Simulation summary

HSE06 ΔSCF on r²SCAN+rVV10 geometries predicts that an N atom (in C10H31N5Ta; bonded to H, 2 C and Ta) of reacted Ta(NMe2)5 (turned into C10H31N5Ta (with H from the slab, on O)) on (101)-oriented α-cristobalite SiO2 with a single-silanol surface concentration of 4.9 × 10¹⁴ cm⁻² (at a coverage of 0.61/nm²) (remark: not checked against measurements; other products may be lower) has a N 1s core-level shift referenced to N with 2 C neighbours and one Ta neighbour in Ta(NMe2)5 vapour, averaged over 5 such atoms of 2.27 eV.
optB88-vdW//rev-vdW-DF2 gives the reaction 116/5 Ti5Si3(s) + Ti(CH3CH(CH3)O)4(g) → 87/5 Ti5Si4(s) + 14 TiH2(s) + 12 TiC(s) + 4 TiO(s) (remark: this method missed its lab check, putting depositions too far uphill) a ΔE_rxn (electronic) of -32.21 eV, a ΔG at 200 °C with each gas at 1 bar of -30.71 eV, a ΔG at 300 °C with each gas at 1 bar of -29.92 eV and a ΔG at 400 °C with each gas at 1 bar of -29.10 eV.
rev-vdW-DF2 predicts that CH3CH2I on CH2CHCH2/Ir(111) at a precoverage of 2.9 CH2CHCH2/nm² (surface cell area 1.03 nm²) has a shortest adsorbate-to-substrate I–Ir bond distance of 2.68 angstrom, a carbon–hydrogen bond length in the adsorbate of 1.10 angstrom, a carbon–carbon bond length in the adsorbate of 1.51 angstrom and a carbon–iodine bond length in the adsorbate of 2.21 angstrom.
r2SCAN predicts that an O atom (bonded to 3 Ga; 2.95 Å from the defect) at interstitial H (charge -1; as H on metal; nearest metals Ga at 1.6 Å, Ga at 2.0 Å, Ga at 3.1 Å, Ga at 3.6 Å and Ga at 3.6 Å) in Ga2O3 in the amorphous state (remark: such values missed their lab check; a learned potential made the glass; usually not the lowest form at this charge) has a ¹⁷O NMR quadrupolar coupling parameter C_Q of 4.96 MHz and a quadrupolar asymmetry parameter ηQ of 0.48.
HSE06 predicts that a W atom occupying a Ti lattice site in rutile titania (spin-polarized, total moment 0 μB at charge state +2 and 1 μB at charge state +1) (remark: depends on the cell's size; from an extrapolated curve; such values missed their lab check) has an E(q = +1, Req of q = +2) − E(q = +1, Req of q = +1) of 0.96 eV and a dimensionless Huang–Rhys coupling constant S for the defect relaxing in charge state +1 from its charge +2 geometry of 31.
HSE06 ΔSCF on r²SCAN+rVV10 geometries gives a C atom (in a molecule with no bond to the surface; bonded to 3 H and C) of intact adsorbed SiMe3(OEt) on silicon (100) surface (2×1) whose dimers each carry one hydrogen atom and one OH group, with all the groups on the same side of the row (at a coverage of 0.85/nm²) (remark: not checked against measurements; the surface is metastable, as it has a lower form) a core-level C 1s binding-energy shift (relative to C bonded to 3 H and C in gaseous SiMe3(OEt)) of -0.25 eV.
HSE06 ΔSCF on r²SCAN+rVV10 geometries predicts that a surface O atom (bonded to 2 Hf, and to Al of the adsorbate; 0.1 Å above the adsorbate-free surface's top heavy atom) beside intact adsorbed AlMe2Cl on bare monoclinic HfO2(001) (coverage 0.95 per nm²) (remark: its lab check passed, but had no case like this; the surface is metastable, as it has a lower form; a bond of the surface opens) has an O 1s binding energy (referenced to the vacuum level of the adsorbate-free surface, calibrated to one measured line) of 536.10 eV and an O 1s chemical shift referenced to the substrate's own O 1s line of 0.06 eV.
r²SCAN+rVV10 predicts that a free-standing (10-10) film of hexagonal La2O3, space group P-3m1, 8 cation layers thick (clean slab, indexed to a 3.9 × 3.9 × 6.1 Å bulk cell) (remark: not checked against measurements) has a bond length averaged over cation layer 7 counting inward from the surface with the higher vacuum level E_vac of 2.447 angstrom and a bond length averaged over cation layer 8 counting inward from the surface with the higher vacuum level E_vac of 2.383 angstrom.
HSE06 predicts that a Ge vacancy with added 3 H near the interface of pseudomorphic Si0.5Ge0.5 on Si(001) (z = 3.5 Å into Si0.5Ge0.5, with z = 0 at interface 1) (remark: one site in one model; one charge is only metastable; this method missed its lab check) has a +1/0 CTL relative to the Si0.5Ge0.5 VBM of -0.16 eV.
HSE06 on r²SCAN geometries gives an O atom (bonded to 1 In, 1 Ga and 2 Zn; 2.67 Å from the defect) at interstitial H (charge -1; as H on metal; nearest metals In at 1.8 Å, Zn at 2.0 Å, Ga at 2.7 Å, In at 2.8 Å and Zn at 2.9 Å) in amorphous In-Ga-Zn oxide (In:Ga:Zn = 3:1:2) (remark: such values missed their lab check; a learned potential made the glass; usually not the lowest form at this charge; includes a lasting rearrangement of the glass) a ¹⁷O NMR quadrupolar coupling parameter C_Q of 2.14 MHz.
optB86b-vdW on r²SCAN geometries predicts that La diffusing by the vacancy mechanism in hexagonal Ti2AlN [P6_3/mmc] (on the Al sublattice, in a pair with one Al vacancy) (remark: the same calculation in r2SCAN missed its lab check; diffusion in real samples may be far faster) has an equilibrium-vacancy diffusion activation energy with μ_Al set to bulk Al of 3.23 eV.
r²SCAN molecular dynamics predicts that one impact of a neutral 25 eV F atom on uncovered Ru(0001) substrate (normal incidence, impact line 0.77 Å from a top Ru atom and 1.30 Å from another Ru atom 2.0 Å below the top, slab at 0 K) (remark: not checked against measurements; one trajectory, not a mean) has a number of ruptured substrate bonds in the final configuration of 0.00.
ωB97X-D3(BJ) gives the reaction of In(CH3)3 with Si2Cl6 to form In(SiCl3)(CH3)2 and SiCl3CH3 in the gas phase a newly formed In–Si bond distance in product 1 of 2.55 angstrom, a Mayer's bond order for the new indium-silicon bond in the first-listed product of 0.86, a partial atomic charge (Hirshfeld) on In in product 1 of 0.52 e, a distance between the newly bonded Si and C atoms in the second product of 1.84 angstrom, a Si-C Mayer BO (bond formed, product 2) of 1.18 and a Hirshfeld (stockholder) charge on the second product's Si atom of 0.36 e.
PBEsol on HSE06 geometries predicts that Cl on C's site next to vanadium (V, which isn't a vacancy) on Si's site in 4H-SiC [P63mc] (4H polytype, charge 0, spin 1, on the quasi-cubic site of C and the quasi-cubic site of Si, about Cs symmetry, nucleus: Si with 4 C at 1.84 to 1.90 Å, 3.17 Å from the atom with the most spin, mean of 2 alike) has a Voronoi atomic spin population ρ of 0.010 electrons.
r²SCAN+rVV10 gives the reaction H* + H* → H2(g) (recombinative desorption) at two bonded surface atoms (In-H and N-H) on GaN (10-10) surface, otherwise clean (1.32 nm² surface cell) (remark: not checked against measurements) a net reaction energy to the desorbed, separated products of 2.27 eV.
r²SCAN+rVV10 predicts that CH-for-S substitution in a free-standing octahedral (1T) ZrS2 monolayer (remark: not checked against measurements) has a formation energy when neutral (from graphite, H2 gas and α-S) of 4.02 eV.